Simulation summary

LaRhO3 (Pnma) was studied in r2SCAN shifted to the HSE06 gap, where its refractive index at 589 nm (along a) equals 3.20, its refractive index at 589 nm (along b) equals 3.07 and its refractive index at 589 nm (along c) equals 3.12.
β-zirconium tetrafluoride was studied in r2SCAN meta-GGA, where its elastic constant (C11) equals 279 GPa, its elastic constant (C12) equals 99.0 GPa, its elastic constant (C13) equals 74.1 GPa, its elastic constant (C22) equals 249 GPa, its elastic constant (C23) equals 110 GPa and its elastic constant (C33) equals 209 GPa.
Al1 Hf3 Mn8 (P3m1, No. 156) was studied in r2SCAN meta-GGA, where its energy of formation equals -0.2 eV per atom.
CuAgAu (P21/m) was studied in r2SCAN meta-GGA, where its interband ε2 (0.5 eV) equals 57, its interband ε2 (0.75 eV) equals 45, its interband ε2 (1 eV) equals 23, its interband ε2 (1.25 eV) equals 16, its interband ε2 (1.5 eV) equals 9.5 and its interband ε2 (2 eV) equals 6.6.
Sc1 Ti2 W1 (P4/mmm, No. 123) was studied in r2SCAN meta-GGA, where its field gradient Vzz (Sc) equals -1.71 ×10²¹ V/m², its field gradient's asymmetry (Sc) equals 0.00, its quadrupole coupling size (Sc) equals 9.12 MHz, its highest NQR line (Sc) equals 1.95 MHz, its field gradient Vzz (Ti) equals 1.58 ×10²¹ V/m² and its field gradient's asymmetry (Ti) equals 0.00.
SrNi2Rh3 (P6/mmm) was studied in r2SCAN meta-GGA, where its volume equals 16 Å³ per atom.
Ca4 Ce3 N8 Pu1 (R-3m, No. 166) was studied in HSE06 hybrid DFT, where its calculated band gap equals 1.8 eV.
Within r2SCAN+rVV10, Cs1 Cu1 S4 W1 (P2$_1$/m, No. 11) is found to have a band centre from the valence band top (filled shells, S 3p) of -2.78 eV.
Ce2AgO2Se2 (P-4m2) was studied in r2SCAN meta-GGA, where its nearest neighbours (Ce–O) equals 2.33 Å and its nearest neighbours (Ag–Se) equals 2.66 Å.
O8 P2 Rb1 Ta1 (P-3, No. 147) was studied in r2SCAN + SOC, where its valence spin splitting equals 0.00 meV, its valence spin splitting coefficient α equals 0.00 eV Å, its conduction spin splitting equals 0.00 meV and its conduction spin splitting coefficient α equals 0.00 eV Å.
Within r2SCAN meta-GGA, yttrium gallium garnet (Y$_3$Ga$_5$O$_{12}$) (Ia-3d, No. 230) is found to have an electrons per atom (filled shells, O 2p) of 5.0 and a band centre from the valence band top (filled shells, O 2p) of -1.73 eV.
Within r2SCAN meta-GGA, Nb1 Sc4 Zn5 (P4/mmm, No. 123) is found to have an interband ε2 (0.5 eV) of 30, an interband ε2 (0.75 eV) of 16, an interband ε2 (1 eV) of 15, an interband ε2 (1.25 eV) of 21, an interband ε2 (1.5 eV) of 22 and an interband ε2 (2 eV) of 18.